Simulation summary

[HSE06-D3(BJ)//r2SCAN+rVV10 with a ωB97M-V cluster correction] hydroxylated (101) face of α-cristobalite (SiO2) bearing 4.9 Q³ silanols per nm², etch step (*O)3Zr(OH) + HCl(g) → (*O)3ZrCl + H2O(g) (HCl replacing OH; Zr in place of the reacting Si atom), 1.63 nm² cell (remark: r2SCAN+rVV10 missed its lab check on barriers; a higher saddle may lie on the way; the saddle covers only a later part of the step; the saddle covers only part of the step; the saddle may be that of another motion): reverse activation energy relative to the adsorbed products = 0.08 eV
[PBEsol + defect scattering theory] Mo5Si3 (I4/mcm), interstitial Si (remark: not checked against measurements; less reliable, as a host atom has left its site): isotropic average of the dilute-limit defect resistivity per at.% = 63.9 μΩ cm per at.%
[ωB97M-V//ωB97X-D3(BJ)] the gas-phase dissociative electron attachment e⁻ + SiF(NH2) → SiF + NH2⁻ (remark: not checked against measurements): minimum energy thermochemically required for the reaction at 0 K = 4.02 eV
[optB88-vdW//rev-vdW-DF2] CH2C(O)CHCCHC adsorbed on Rh(111) (remark: the same calculation in rev-vdW-DF2 missed its lab check): E_form (ref. CH4(g), H2O(g), H2(g)) = 6.14 eV
[r2SCAN+rVV10] Si(100)-(2×1), with one H on each dimer atom, band of the Si-H stretch of SiH bonded to Ru and three Si (one mode per cell) at the reacting site after the step Si-H* + RuCp2 → Si-Ru(C5H5)* + CpH, 1.2 nm² cell (remark: not checked against measurements; this method's intensities are noisy on Si and Ge, and weak ones by twofold or more; the product may have lower forms): surface-normal component of the infrared intensity per cell = 13 km/mol
[r2SCAN+rVV10//rev-vdW-DF2] CH3I adsorbed on Co(0001) (remark: the same calculation in rev-vdW-DF2 missed its lab check): binding energy to the surface (negative if bound) = -1.07 eV, E_form (ref. CH4(g), HI(g), H2(g)) = -0.34 eV
[r2SCAN+rVV10] P21/c ZrO2 with 6.25% of the cations replaced by Lu, charge-balanced by O vacancies at 1.56% site concentration, clamped to the polar phase's (001) plane at +2% biaxial strain, in its own lowest orientation, one quasi-random Zr30Lu2O63 cell: mean Born effective charge on Lu atoms = 3.82 e, mean Born effective charge on Zr atoms = 5.27 e, mean Born effective charge on O atoms = -2.63 e
[TASK on r2SCAN geometries] As-doped 3C-SiC (F-43m) with 3.12% of the C sites substituted (1.5×10²¹ cm⁻³), periodic array of neutral dopants, at the undoped r2SCAN lattice, no spin-orbit coupling (remark: the same calculation in HSE06 missed its lab check): theoretical Eg(charged) − Eg(neutral) for the undoped host with as many extra electrons in jellium = -0.045 eV, optical effective mass of the undoped host with the same number of electrons added in a jellium background = 0.346 m0, intraband plasma frequency of the pure host at equal electron doping with a homogeneous neutralizing background = 2.45 eV
[r2SCAN meta-GGA] amorphous InGaZnO4, Zn atom (with a share of the trapped electrons; neighbours O at 2.02, 2.05, 2.11 and 2.43 Å; nearest metal In at 2.69 Å; 2.67 Å from the defect) at interstitial H (charge -1; as a hydroxyl; nearest metals Ga at 2.3 Å, Ga at 2.4 Å, Ga at 2.7 Å, Zn at 2.7 Å and Zn at 2.7 Å) (remark: a learned potential made the glass; the structure isn't a minimum in HSE06; it may ionize in a larger cell; metals trap two of the electrons, and in HSE06 such forms are almost never as stable as charge +1; includes a lasting rearrangement of the glass): sphere-projected s population difference for the same atom (defective minus defect-free) = 0.07
[r2SCAN with HSE06 band edges] monoclinic HfO2 (P21/c), Y on Hf's site (remark: this method missed its lab check): q_max (stable charge states) = 1 e, minimum stable charge state = -1 e
[r2SCAN meta-GGA] C16 copper dialuminide, niobium-on-copper substitution (remark: not checked against measurements): relaxation volume = 14.9 Å^3, rate of change of formation energy with (001) in-plane biaxial tensile strain = -120 meV/%, dE_f/dε (uniaxial stress ∥ [100], tensile ε > 0) = -38 meV/%
[ωB97M-V//ωB97X-D3(BJ)] reaction GeCl4⁺(g) → GeCl3(g) + Cl⁺(g) (remark: not checked against measurements): E_diss at 0 K = 5.42 eV
[r2SCAN+rVV10] (benzene)(1,3-cyclohexadiene)ruthenium adsorbed on bare W(110), coverage 0.88 per nm², intact (remark: partly dissociated, with a bond stretched by over 18%): E_def(surface) = 0.37 eV, deformation energy of the adsorbate = 7.04 eV, ΔE_int of the deformed adsorbate and slab = -11.13 eV, adsorption energy contribution from nonlocal vdW correlation = -1.34 eV
[HSE06 (relaxed in HSE06)] oxygen interstitial defect in a-In-Zn-O, In/Zn = 1/1, at a site where it rests at charge 0 as a peroxide ion, with O bonded to Zn at 2.04 Å, In at 2.21 Å, Zn at 2.27 Å, and O bonded to Zn at 2.07 Å, In at 2.17 Å, Zn at 2.28 Å (remark: a learned potential made the glass; not checked against measurements, and a related check on crystals missed; one site in one model): (0/-1) CTL below the CBM = 0.30 eV, (-1/-2) CTL below the CBM = 0.70 eV, (0/-2) CTL above the VBM = 1.51 eV, (0/-1) CTL above the VBM = 1.71 eV, (-1/-2) CTL above the VBM = 1.32 eV
[DFT-LDA] wurtzite GaN with Gd on 8.33% of the cation sites, (0001) film at +3% biaxial strain, one quasi-random Ga44Gd4N48 cell, uniform polarization reversal through the layered hexagonal structure (remark: the same calculation in r2SCAN+rVV10 missed its lab check; real films switch at far lower fields): forward-switching intrinsic Ec, from the steepest gradient of the energy–polarization path = 31.0 MV/cm, intrinsic switching field from the maximum slope of the energy path, backward = 31.0 MV/cm
[r2SCAN ΔSCF] 4H-silicon carbide, oxygen-on-carbon substitution next to an arsenic-on-silicon substitution, 4H polytype, charge +1, on the C site with 4 Si at 1.88 to 1.90 Å and the Si site with 4 C at 1.88 to 1.89 Å, atom: O with 3 Si at 1.78 to 1.83 Å, part of the defect (remark: such values missed their lab check): O 1s core-level binding energy shift relative to substitutional O on the C site in charge state +2 = -1.28 eV, O 1s initial-state CLS vs. O_C (q = +2) = -1.82 eV, O 1s XPS shift due to final-state effects (referenced to oxygen substituting for carbon in the +2 charge state) = 0.54 eV